Computed values

## In1 N1
DFT-r2SCAN results
distance from N to In (the 3 nearest In): 2.16 Å
stretching force constant between N and In (the 3 nearest In): 7.0 eV/Å²
distance from N to In (the 4th nearest In): 2.17 Å
stretching force constant between N and In (the 4th nearest In): 6.5 eV/Å²